Formula, System, Functional, Remark, Charge state adopted at the electrode's Fermi energy [e], Bader electron transfer from the defect to the electrode, net Bader charge of the Cl atom [e]
Cl_O substitution in the TiN(001)/amorphous HfO2/TiN(001) sandwich, "3-fold Hf-coordinated site in a-HfO2, 8.5 Å from the electrode's outermost plane at interface 1, 8.6×10¹³ cm⁻²", LAK, one site in one model, 1, 0.47, -0.74